formula; symmetry; system; theory; remark; result
alpha-Al2O3; R-3c; Nb on Al's site, in its lowest form at each charge; DD-r²SCAN; not checked against measurements; "lowest eigenvalue of the elastic dipole tensor in charge state +2, with the Fermi level at the VBM (positive for lattice expansion) 10.8 eV; P2 (principal elastic dipole components ordered P1 ≤ P2 ≤ P3, positive = expansive), q = +2, EF = E_VBM 10.8 eV; elastic dipole tensor, max. principal value (q = +2, EF at VBM, > 0 for expansion) 25.7 eV"
wurtzite AlN; P63mc; Ge migration by the vacancy mechanism, path: the lowest for long-range travel within one plane, on Al's site, paired with a vacancy of Al, charge -2; r2SCAN; "a rival form or path lies close; not checked against measurements"; "energy barrier to migration with the cell volume changed hydrostatically by -1.5% 2.428 eV; energy barrier to migration with the cell volume changed hydrostatically by +1.5% 2.484 eV; activation energy for migration under -2% biaxial strain in the (001) plane 2.294 eV; activation energy for migration under +2% biaxial strain in the (001) plane 2.620 eV; migration energy at -1% strain under uniaxial stress along [100], most favorable orientation 2.317 eV; migration energy at +1% strain under uniaxial stress along [100], most favorable orientation 2.434 eV"
clean TiN(100); -; "reaction WF6 → WF5* + F* at a full inhibitor layer of acetylacetone (enol) (bound by Hacac → C5H7O2* + ½ H2; 3.4 per nm²), 1.78 nm² supercell"; rev-vdW-DF2//r²SCAN+rVV10; not checked against measurements; "ETS relative to the separated reactants 1.43 eV; shift of the transition-state energy by the inhibitor, inhibited less uninhibited surface, each at its best site 3.78 eV"
the gas-phase dissociative electron attachment e⁻ + SiMe3(NHSiMe3) → SiMe3 + NHSiMe3⁻; -; -; PBE0-D3(BJ)//ωB97X-D3(BJ); not checked against measurements; Eth (thermochemical, 0 K) 3.11 eV
gaseous SiHCl2; -; name: dichlorosilyl radical; ωB97M-V without VV10//ωB97X-D3(BJ); -; dipole moment μ 1.06 D
reaction NbOBr2(g) → NbBr2(g) + O(g); -; -; r²SCAN-D4//ωB97X-D3(BJ); not checked against measurements; BDE at 0 K 7.47 eV
rocksalt MgO; -; substitutional chromium on the magnesium site, under the most favourable growth conditions for the dopant, Δμ_Cr = 0 eV and Δμ_Mg = -1.74 eV relative to the elemental phases; r²SCAN with HSE06 band edges; "the defect may not keep this charge in a larger cell; an unsure finite-size correction; not checked against measurements"; formation energy at the VBM for charge state +4 -3.91 eV
gas-phase reaction Os(PF3)4 → Os(PF3)3 + PF3; -; -; PBE0-D3(BJ); "this method missed its lab check; a ground state's spin is unsure"; "reaction enthalpy for bond cleavage at 298 K 229.3 kJ/mol; ΔS of reaction at T = 298 K and p = 1 bar 188 J/(mol K)"
gas-phase reaction Li(dmap) + H2O → Li(OH) + Hdmap; -; dmap: 1-dimethylamino-2-propoxo; transition-state theory on CCSD(T)//PBE0-D3(BJ); "not checked against measurements; the saddle lies below the separated products; the reactants first form a complex; the barrier from the reactants' complex may be much higher"; "decadic logarithm of the rate per molecule (s⁻¹) at T = 200 °C with 100 Pa of the co-reactant 2.4; decadic logarithm of the rate per molecule (s⁻¹) at T = 300 °C with 100 Pa of the co-reactant 3.2; decadic logarithm of the rate per molecule (s⁻¹) at T = 400 °C with 100 Pa of the co-reactant 3.8"
Ru(hfac) adsorbed on Ru(0001); -; hfac: hexafluoroacetylacetonate; rev-vdW-DF2; -; max. C-F bond length (adsorbate) 1.39 Å
CNH(ads) on IrSi(011) (b < a < c setting) with outermost Si layer; -; -; rev-vdW-DF2; -; "sum of net atomic Bader charges over the adsorbate -0.74 e; ΔΦ upon adsorption (1 adsorbate per 1.57 nm²) -0.21 eV; highest adsorbate normal-mode frequency (harmonic approximation) 3349 cm-1"
substitutional defect Fe_S in an unsupported 2H-MoS2 sheet one monolayer thick; -; -; rev-vdW-DF2; not checked against measurements; formation energy of the uncharged defect relative to body-centred cubic iron and alpha-sulfur 4.27 eV
short-circuited SrVO3/PbTiO3/SrVO3 (001) capacitor with a tetragonal P4mm film and VO2-terminated electrodes; -; monodomain ferroelectric of 17 cation planes with PbO terminations, cubic-perovskite-type SrVO3 epitaxially strained to it, atomically sharp interfaces; r²SCAN+rVV10; "not checked against measurements; carriers spilled into the film in r2SCAN+rVV10, so barriers and fields reflect a pinned band edge, not the interface"; "Pz(E = 0) of the mid-film structure 73.8 μC/cm2; electric flux density D at mid-thickness of the film 71.7 μC/cm2"
diamond cubic Si; Fd-3m; gallium–hydrogen defect pair (Ga_{Si}–H_{i}), charge 0, atom: Si with 1 H at 1.51 Å and 3 Si at 2.33 to 2.34 Å, 1.5 Å from the defect; r²SCAN ΔSCF; "such values missed their lab check; one k-point can split like atoms by about 0.3 eV; the frozen core may make Si's shifts 10 to 20% too large"; "initial-state term of ΔEB(Si 2p) (defective minus perfect crystal) 0.29 eV; final-state relaxation contribution to the Si 2p BE shift from the perfect-lattice value 0.07 eV"
a-HfO2 slab with 6.7 surface OH per nm²; -; "reaction O-H* + Ru(tmm)(CO)3 → O-Ru(CO)3(tmm·H)* (Ru(tmm)(CO)3 = tricarbonyl(trimethylenemethane)ruthenium) at a full inhibitor layer of acetylacetone (enol) (bound by Hacac + OH* → C5H7O2* + H2O; 3.3 per nm²), 1.19 nm² supercell"; r²SCAN+rVV10; "a surface atom is drawn up, over an unknown barrier; an unconfirmed saddle; one patch of a glass that a learned potential made"; "H–C distance between the reacting atoms in the transition state 1.36 Å; Ru–O distance between the reacting atoms in the transition state 2.18 Å; O–H distance between the reacting atoms in the transition state 1.21 Å; Ru–C distance between the reacting atoms in the transition state 3.24 Å"
HF-induced splitting of SiH2(OH)-Ge(SiH3)3 (SiGe model cluster) at its Si–Ge bond under aqueous conditions; -; explicit solvation by 3 further H2O, 1 mol dm⁻³ etchant, by an associative mechanism; ωB97M-V/C-PCM//B3LYP-D4; "this method missed its lab check; the change with temperature is unreliable; ωB97M-V's barriers for Ge and SiGe are far above those from measured etch rates"; log10(k_Eyring/s⁻¹) per bond at 80 °C with 1 mol/L etchant 1.4